{"compound": "Fe(C4H6)(CO)2 → Fe(C4H6)(CO) + CO (gas phase)", "system": "ligand: butadiene", "method": "r²SCAN-D4//ωB97X-D3(BJ)", "remark": "not checked against measurements; a ground state's spin is unsure", "bond dissociation energy at 0 K [eV]": 1.55}
{"compound": "aqueous [Ga(C2H8N2)(H2O)4]³⁺", "system": "octahedral, singlet, ligand bound by 2 amine N; ligand, in any protonation state: ethylenediamine", "method": "ωB97M-V/SMD//B3LYP-D4 with no outer waters", "HOMO energy [eV]": -11.915, "LUMO energy (may be a diffuse state) [eV]": 0.170, "continuum solvation energy [kJ/mol]": -1881.8, "dipole moment (about the center of mass) [D]": 7.90}
{"compound": "*Al(CH3CH(CH2)CH3)2Br → *Al(CH3CH(CH2)CH3)2 + *Br on γ-TiAl(110) (Al-terminated)", "method": "harmonic transition-state theory on r²SCAN+rVV10//rev-vdW-DF2", "remark": "the same calculation in rev-vdW-DF2 missed its lab check on barriers; the slab's lower magnetic state isn't used", "log10 of the forward rate constant in s⁻¹ (200 °C)": 10.8, "log10 of the forward rate constant in s⁻¹ (300 °C)": 11.1, "log10 of the forward rate constant in s⁻¹ (400 °C)": 11.3, "log10 of the backward rate constant in s⁻¹ (300 °C, per site at unit coverages)": 11.3, "log10 of the reaction probability per collision from the gas (300 °C)": 0.0}
{"compound": "a-InGaZnO4", "system": "Zn atom (neighbours O at 1.95, 1.95, 1.98 and 2.02 Å; nearest metal In at 2.97 Å; 3.88 Å from the defect) at interstitial H (charge +1; as a hydroxyl; nearest metals Zn at 2.3 Å, Zn at 2.6 Å, Zn at 2.6 Å, Zn at 2.7 Å and Ga at 2.8 Å)", "method": "LAK on r²SCAN geometries", "remark": "such values missed their lab check; a learned potential made the glass; the sign means little, as η is near 1", "quadrupole coupling C_Q of ⁶⁷Zn [MHz]": 16.3, "field-gradient asymmetry η": 0.93}
{"compound": "rutile-phase TiO2 containing 1 Ga and 1 V in place of Ti atoms per 8 formula units", "system": "lowest-energy configuration in the search, zero-stress geometry, symmetry P1, a ≤ b along the parent rutile axes", "method": "DFT (PBEsol)", "remark": "not checked against measurements; undoped rutile TiO2 comes out much too soft; includes local shifts around the defects", "mean polar displacement of Ti along a [Å]": 0.023, "mean polar displacement of Ti along b [Å]": 0.015, "mean polar displacement of Ti along c [Å]": 0.032}
{"compound": "1H-WS2 monolayer, free-standing, with two side-by-side S vacancies in the upper S plane and one Ru atom", "method": "HSE06+rVV10 on r²SCAN+rVV10 geometries", "remark": "not checked against measurements; assumes that the spin changes freely", "barrier to pass through the sheet from where it lands (from above) [eV]": 3.67, "barrier to pass through the sheet from where it lands (from below) [eV]": 1.23}
{"compound": "hydroxylated monoclinic ZrO2(-111), with 4.5 bridging OH per nm²", "system": "band of the bend of OH bonded to two Zr (the higher in wavenumber of 2 such; 2 modes per cell) at the reacting site after the step O-H* + HfCl4 → O-HfCl3* + HCl, 1.3 nm² cell", "method": "rev-vdW-DF2", "remark": "such values missed their lab check in r2SCAN+rVV10; the product may have lower forms", "harmonic wavenumber (intensity-weighted mean) [cm-1]": 811}
{"compound": "H atom transfer from adsorbed CH3NC(CH2)NCH3 to the Si-terminated NiSi2(111) surface, leaving CH3NC(CH2)NCH2*", "method": "rev-vdW-DF2", "remark": "the barrier may be too low, as DFT didn't follow the whole path", "C-H distance in the transition state (breaking bond) [Å]": 1.94, "magnitude of the transition state's imaginary frequency (rigid slab) [cm-1]": 238, "net Bader charge on the adsorbate in the transition state [e]": -1.57, "zero-point correction to the forward barrier [eV]": -0.15}
{"compound": "amorphous hydrogenated silicon carbide (a-SiC:H) containing 42 at.% hydrogen (Si40C44H60 model)", "system": "reaction Si-Si + HCl → Si-Cl + H-Si of one molecule with one Si-Si bond, single reaction site chosen for low E_TS, 2.4 Å bond, first shell of attacked Si: 3 C and 1 Si, of leaving Si: 3 C and 1 Si, θ at the leaving atom = 96°, 101° and 118° relative to the bond", "method": "PBE0-D3(BJ) on r²SCAN+rVV10 geometries", "remark": "not checked against measurements; the glass is a bond-switching model", "energy of the molecule beside the bond before it reacts (relative to the free gas and the empty glass) [eV]": -0.31}
{"compound": "bare Ge(100), with buckled dimers (p(2×2))", "system": "F atom (bonded to Ge of the surface) of reacted NF3 (split into F2N (on Ge) and F (on Ge)), coverage 0.78 per nm²", "method": "HSE06 ΔSCF on r²SCAN+rVV10 geometries", "remark": "other products may be lower", "core-level F 1s binding energy (from the vacuum level of the adsorbate-free surface, calibrated to one measured line) [eV]": 688.79}
{"compound": "otherwise H-terminated 4H-SiC(0001) with bilayer steps", "system": "reaction CH3* + H* → CH4(g) (recombinative desorption) at two neighbouring atoms of a step's edge (C-CH3 and C-H), lateral cell area of 2.62 nm²", "method": "rev-vdW-DF2//r²SCAN+rVV10", "remark": "not checked against measurements", "reaction energy (to the separated products) [eV]": 3.10}
{"compound": "interstitial H near the orthorhombic Hf0.5Zr0.5O2(100)/amorphous SiO2 interface", "system": "4.1 Å into the orthorhombic Hf0.5Zr0.5O2 from interface 2, bonded to 1 O at charge +1, bonded to 1 Hf + 2 Zr at charge -1", "method": "TASK", "remark": "one site in one model; shallow levels aren't counted; its depth differs with its charge", "stable charge with the Fermi level at the VBM of orthorhombic Hf0.5Zr0.5O2 [e]": 1, "stable charge with the Fermi level at the CBM of orthorhombic Hf0.5Zr0.5O2 [e]": -1}
{"compound": "TiN(111), with a full layer of O in the places of the next N, and H on one O in three", "system": "reaction O-H* + MoOCl4 → O-MoCl4(OH)*, 0.93 nm² cell", "method": "RPBE//r²SCAN+rVV10", "remark": "not checked against measurements", "reaction energy (from the separated reactants to the adsorbed products) [eV]": -0.23}
{"compound": "gaseous Ti(SiH3)(CH3)Cl2", "method": "ωB97X-D3(BJ)", "dipole moment [D]": 1.67}
{"compound": "wurtzite Al0.67Sc0.33N with Ca on 8.33% of the cation sites and Hf on 8.33% of the cation sites", "system": "stress-free, one quasi-random Al24Sc16Hf4Ca4N48 cell", "method": "HSE06 hybrid DFT", "remark": "the same calculation in r2SCAN+rVV10 missed its lab check", "optical permittivity perpendicular to c": 4.99, "optical permittivity along c": 5.26}
{"compound": "dissociation of C3H7NO2 into H⁺ and C3H6NO2⁻ in aqueous solution", "system": "ligand, in any protonation state: β-alaninate", "method": "LC-ωPBE-D3(BJ)/SMD//B3LYP-D4 with no outer waters and a literature proton hydration energy", "remark": "the same calculation in ωB97M-V/SMD missed its lab check; the method's mean absolute error on like measurements is 3.8 log units", "pKa at 25 °C": 13.6}
{"compound": "gaseous CF3CCH2", "method": "ωB97M-V//ωB97X-D3(BJ)", "remark": "not checked against measurements", "adiabatic ionization energy [eV]": 9.10}
{"compound": "amorphous In-Ga-Zn oxide (In:Ga:Zn = 1:1:2)", "system": "O atom (bonded to 1 In, 1 Ga and 1 Zn at 1.83 to 2.10 Å), defect-free, quenched sample 2", "method": "HSE06 on r²SCAN geometries", "remark": "such values missed their lab check; a learned potential made the glass; the sign means little, as η is near 1", "quadrupole coupling C_Q of ¹⁷O [MHz]": 3.96}
{"compound": "amorphous oxide of Ga and Zn in the atomic ratio 1:1", "system": "O atom (bonded to 1 Ga and 2 Zn; 3.59 Å from the defect) at an O vacancy (charge +2; the missing O was bonded to 2 Ga and 2 Zn; nearest metals Ga at 1.8 Å, Ga at 2.4 Å, Zn at 2.5 Å, Zn at 2.8 Å and Zn at 2.8 Å)", "method": "LAK on r²SCAN geometries", "remark": "such values missed their lab check; a learned potential made the glass; includes a lasting rearrangement of the glass", "quadrupole coupling C_Q of ¹⁷O [MHz]": 5.25}
{"compound": "Si3N4 (amorphous)", "system": "reaction Si-N + H2S → Si-SH + H-N of one molecule with one Si-N bond, attack at the Si of one SiN4 unit, 1.81 Å bond taken as typical, leaving N shared by 3 Si at 114° and 125° to this bond", "method": "PBE0-D3(BJ) on r²SCAN+rVV10 geometries", "remark": "a learned potential made the glass; the highest of 2 saddles; a higher saddle may lie on the way", "calculated gap of the cell at Γ (at the transition state) [eV]": 4.04}
{"compound": "gaseous InF(OH)⁻", "system": "singlet, anion of: fluoro(hydroxo)indium", "method": "ωB97X-D3(BJ)", "zero-point energy [eV]": 0.370}
{"compound": "pristine W(110) compared with an amorphous Si3N4 surface carrying 4.3 NH2 and 4.3 NH groups per nm²", "system": "initial uptake of bis(cyclopentadienyl)dimethylhafnium after the inhibitor 3-hexyne (100 Pa; a layer with a one-molecule gap in each cell wherever it stays), precursor partial pressure 10 Pa", "method": "transition-state theory on optB88-vdW//r²SCAN+rVV10 (no better than guessing on published processes)", "remark": "r2SCAN+rVV10 missed its lab check on sticking probabilities; first steps on ideal surfaces, not a film's selectivity; one patch of a glass that a learned potential made; the slab has a lower form; this approach missed its lab check on selectivity; uptake on W(110) is rough", "log10 of the uptake rate on W(110) over that on Si3N4 (150 °C)": -26.5, "log10 of the uptake rate on W(110) over that on Si3N4 (250 °C)": -21.6}
{"compound": "orthorhombic lead zirconium oxide", "system": "sodium substituting for zirconium (NaZr)", "method": "HSE06 hybrid DFT", "remark": "this charge state isn't settled", "distance from the Na atom to its nearest neighbour, O (charge -1) [Å]": 2.27, "displacement of the Na atom from the lattice site (charge -1) [Å]": 0.19, "distance from the Na atom to its nearest neighbour, O (charge -3) [Å]": 2.22, "displacement of the Na atom from the lattice site (charge -3) [Å]": 0.12}
{"compound": "gallium-doped germanium (Fd-3m) with a substitutional dopant concentration of 6.8×10²⁰ cm⁻³ (1.56 at.%)", "system": "neutral dopants arranged periodically, fixed undoped r2SCAN cell, without spin-orbit interaction, E_c evaluated at L", "method": "LAK on r²SCAN geometries", "remark": "not checked against measurements", "shift of the valence band edge on doping (aligned at the host's cores) [eV]": 0.093, "spectral weight kept by the valence band edge [%]": 98, "share of the valence band edge on Ga [%]": 2.4, "shift of the conduction band edge on doping (aligned at the host's cores) [eV]": 0.059, "spectral weight kept by the conduction band edge [%]": 98, "share of the conduction band edge on Ga [%]": 0.7}